crystal	symmetry	case	theory	remark	result
Al1 Ru2 Ti1	Fm-3m	keeping the TiNi2Al lattice	RPBE	-	electronic DOS in a window of about ±0.2 eV centered on the Fermi energy 0.855 states/eV per atom; average Fermi velocity 3.462 10⁵ m/s; Voigt–Reuss–Hill shear modulus 120.5 GPa; VRH Young's modulus 317.6 GPa; elastic constant C11 441.0 GPa; elastic constant C12 214.0 GPa
Ba1 Fe1 O3	P63/mmc	-	PBE+U	-	electronic DOS in a window of about ±0.2 eV centered on the Fermi energy 0.752 states/eV per atom; spin polarization near the Fermi level 79.73 %; largest atomic spin magnetic moment 3.512 μB
Ge2In2STe4	R3m	-	rev-vdW-DF2	-	electronic DOS in a window of about ±0.2 eV centered on the Fermi energy 0.295 states/eV per atom
Si2 Ta1 Ti1	R-3m	(0001)-plane biaxial strain: -1%	PBEsol	-	electronic DOS in a window of about ±0.2 eV centered on the Fermi energy 0.587 states/eV per atom; average Fermi velocity 4.096 10⁵ m/s; strain-induced change in total energy 0.825 meV atom⁻¹; avg. in-plane stress (+ = tension) -0.855 GPa
Ta1 W2	I4/mmm	-	PBEsol	-	electronic DOS in a window of about ±0.2 eV centered on the Fermi energy 0.382 states/eV per atom; average Fermi velocity 8.004 10⁵ m/s; intraband plasma frequency ωp (isotropic average) 6.922 eV; ħω_p,ab 7.085 eV; free-carrier plasma energy in the c direction 6.583 eV; mean ρ0 × λ over crystal directions 9.552 10⁻¹⁶ Ω m²
Y2MnCoO6	P-6m2	-2% biaxial strain in the (11-20) plane	PBEsol	not the ground state; doubtful: the cells may differ in a second way, such as a distortion that only some of them made, so their differences needn't come from the stated change	electronic DOS in a window of about ±0.2 eV centered on the Fermi energy 0.306 states/eV per atom; spin polarization near the Fermi level -62.34 %; largest atomic spin magnetic moment 3.024 μB; strain-induced change in total energy 3.061 meV atom⁻¹; avg. in-plane stress (+ = tension) -4.672 GPa
B2 YCu	-	-	LDA	-	electronic DOS in a window of about ±0.2 eV centered on the Fermi energy 0.585 states/eV per atom; average Fermi velocity 5.827 10⁵ m/s
WMo5	P2/m	-	PBE	-	electronic DOS in a window of about ±0.2 eV centered on the Fermi energy 0.585 states/eV per atom
Ni1 Pt1 Te2	R3m	(0001)-plane biaxial strain: -0.8%	AM05	-	electronic DOS in a window of about ±0.2 eV centered on the Fermi energy 0.495 states/eV per atom; average Fermi velocity 7.054 10⁵ m/s
Co5 Fe1 Mn1 Pt1	Pmmm	-3.6% [001] uniaxial strain, lateral dimensions fixed	BLYP	-	electronic DOS in a window of about ±0.2 eV centered on the Fermi energy 1.544 states/eV per atom; spin polarization near the Fermi level 8.97 %; largest atomic spin magnetic moment 2.431 μB
In1 Li1 O1	P4/mmm	(110)-plane biaxial strain: +1.5%	PBEsol	-	electronic DOS in a window of about ±0.2 eV centered on the Fermi energy 0.157 states/eV per atom; strain-induced change in total energy 2.309 meV atom⁻¹; avg. in-plane stress (+ = tension) 2.092 GPa
Al2 Nb1 Pt1	I-4m2	-	r2SCAN	-	electronic DOS in a window of about ±0.2 eV centered on the Fermi energy 0.750 states/eV per atom; average Fermi velocity 3.501 10⁵ m/s
Ir1 Pd1 Si4 Ti2	Pm	(001)-plane biaxial strain: +3%	LAK	-	electronic DOS in a window of about ±0.2 eV centered on the Fermi energy 0.477 states/eV per atom
C1 Hf1 N1 Zr1	R3m	-	PBEsol	-	electronic DOS in a window of about ±0.2 eV centered on the Fermi energy 0.240 states/eV per atom; average Fermi velocity 8.553 10⁵ m/s; energy relative to the P2/m (form 1) phase -4.250 meV atom⁻¹
CuAlSn	I4mm	on the lattice of CuInSn	r²SCAN+D3(BJ)	-	electronic DOS in a window of about ±0.2 eV centered on the Fermi energy 0.396 states/eV per atom; average Fermi velocity 11.05 10⁵ m/s
Ni1 Ru1 Si4	R-3m	-	PBEsol	-	electronic DOS in a window of about ±0.2 eV centered on the Fermi energy 0.346 states/eV per atom
Fe1 P1 Te3	-	two-dimensional structure, +4% in-plane uniaxial strain perpendicular to the shortest lattice vector	WC	-	electronic DOS in a window of about ±0.2 eV centered on the Fermi energy 0.774 states/eV per atom; strain-induced change in total energy 8.625 meV atom⁻¹; uniaxial stress as force per unit width (positive for tension) 1.812 N/m
SrReO3	P63mc	-	PBEsol	-	electronic DOS in a window of about ±0.2 eV centered on the Fermi energy 0.435 states/eV per atom
Ag1 Co1	P-6m2	-3% [11-20] uniaxial strain, lateral dimensions fixed	PBE	-	electronic DOS in a window of about ±0.2 eV centered on the Fermi energy 0.976 states/eV per atom; average Fermi velocity 3.434 10⁵ m/s; spin polarization near the Fermi level -70.00 %; largest atomic spin magnetic moment 1.799 μB; strain-induced change in total energy 10.79 meV atom⁻¹; uniaxial normal stress (compression negative) -8.100 GPa
Mo1 N2 Nb1	P-3m1	(11-20)-plane biaxial strain: +3%	PBEsol	-	electronic DOS in a window of about ±0.2 eV centered on the Fermi energy 0.426 states/eV per atom; strain-induced change in total energy 38.72 meV atom⁻¹; avg. in-plane stress (+ = tension) 19.71 GPa
SiGe	P63/mmc	-	PBEsol	-	electronic DOS in a window of about ±0.2 eV centered on the Fermi energy 0.367 states/eV per atom; Voigt–Reuss–Hill shear modulus 28.41 GPa; VRH Young's modulus 76.38 GPa; ΔE relative to Imm2 259.1 meV atom⁻¹
Al1 Na1 Pt3	P6/mmm	-	PBE	-	electronic DOS in a window of about ±0.2 eV centered on the Fermi energy 0.346 states/eV per atom
LaRhGe3	I4mm	-	PBE	-	electronic DOS in a window of about ±0.2 eV centered on the Fermi energy 0.326 states/eV per atom
Ga2 Zr1	Fddd	-	PBE	-	electronic DOS in a window of about ±0.2 eV centered on the Fermi energy 0.753 states/eV per atom
Sb1 Te1	P63/mmc	initial structure: wurtzite	LDA (VWN)	-	electronic DOS in a window of about ±0.2 eV centered on the Fermi energy 0.730 states/eV per atom; average Fermi velocity 5.095 10⁵ m/s
NbGe2 (niobium digermanide)	I4/mmm	-	PBEsol	-	electronic DOS in a window of about ±0.2 eV centered on the Fermi energy 0.303 states/eV per atom; average Fermi velocity 7.036 10⁵ m/s
Ag1 Li3	P63/mmc	-	PBEsol	-	electronic DOS in a window of about ±0.2 eV centered on the Fermi energy 0.363 states/eV per atom; Voigt–Reuss–Hill shear modulus 14.17 GPa; VRH Young's modulus 36.23 GPa; elastic constant C11 44.71 GPa; elastic constant C12 20.02 GPa; elastic constant C13 14.46 GPa
B2 Ga1 Sn1	R-3m	7.5 GPa	PBEsol	-	electronic DOS in a window of about ±0.2 eV centered on the Fermi energy 0.367 states/eV per atom; average Fermi velocity 11.95 10⁵ m/s
C2 N2 Ti1 W3	P3m1	uniaxially strained by +1.6% along [1-100]	PBEsol	-	electronic DOS in a window of about ±0.2 eV centered on the Fermi energy 0.355 states/eV per atom; strain-induced change in total energy 4.031 meV atom⁻¹; uniaxial normal stress (compression negative) 8.669 GPa
TiS2 (titanium disulfide)	P-3m1	uniaxially strained by +2.25% along [11-20]	GFN1-xTB (tight binding)	doubtful: it relaxed to a cell whose proportions differ from the given one's by over 8%	electronic DOS in a window of about ±0.2 eV centered on the Fermi energy 0.393 states/eV per atom; average Fermi velocity 0.988 10⁵ m/s; strain-induced change in total energy 3.024 meV atom⁻¹; uniaxial normal stress (compression negative) 2.007 GPa
C3 Ge5	Pm	3 GPa	SCAN	-	electronic DOS in a window of about ±0.2 eV centered on the Fermi energy 0.285 states/eV per atom
B1 Fe1 N2	P-3m1	2 GPa	rev-vdW-DF2	-	electronic DOS in a window of about ±0.2 eV centered on the Fermi energy 0.448 states/eV per atom